Crystal & Symmetry & Case & Functional & Remark & Result \\
\hline
Cs2KRhCl6 & Fm-3m & - & GGA-PBEsol & - & computed energy band gap 1.6 eV \\
cubic Hf-Rh-Ni-Sn compound HfRhNiSn(110) surface & No. 216 & film 6.7 angstroms in thickness & HSE & - & N(E) within ~0.2 eV of EF 0.459 states/eV per atom \\
rhombohedral Mg-Pt-Pd-Au compound Mg4Pt2PdAu(10-10) surface & No. 166 & film 3.9 angstroms in thickness & BEEF-vdW & doubtful & N(E) within ~0.2 eV of EF 0.329 states/eV per atom \\
hexagonal Ti4C2AsP & No. 187 & - & r²SCAN & - & ΔEf -1.1 eV/atom \\
bcc V(001) surface & - & film 7.4 angstroms in thickness & r²SCAN+rVV10 & doubtful: a missing or small moment may come from starting with too little spin, or none & N(E) within ~0.2 eV of EF 0.986 states/eV per atom \\
orthorhombic Pb3Sn2SeTe4 & No. 44 & - & r²SCAN+rVV10 & - & computed energy band gap 0.3 eV \\
VNi14Ge & P4/mmm & neutral Ni vacancy (site 2 of 5), 32-atom cell & PBEsol+DMFT & - & max. long-lived d moment (PM state) 0.343 μB; maximum equal-time d-shell moment 1.916 μB \\
beta-SrCN2(11-20) surface & - & film 7.9 angstroms in thickness & HSE & - & computed direct gap Eg,dir 3.774 eV \\
BiVO4 & Pbcn & (010) surface, 17.8 Å film & HSE & - & electron affinity (EA) 4.4 eV \\
Ba4Si5Ge3 & R3 & - & r²SCAN & doubtful: the gap is so narrow that the bands may be inverted & conduction-band effective mass 0.45 mₑ \\
monoclinic Mo2SSe2Te & No. 8 & ultrathin sheet, layer count 1 & r²SCAN+D3(BJ) & doubtful & electron affinity (EA) 4.1 eV \\
Sc2ZrNiAu2Al3 & - & (010) film, about 12 Å thick ({10-10} on the underlying hexagonal axes), with Ag for the outermost Au & HSE & - & N(E) within ~0.2 eV of EF 0.537 states/eV per atom \\